{"formula": "cubic Si₃Sn", "sg": "Pm-3m", "xc": "DFT-LDA", "V/N [Å^3/atom]": 17.7}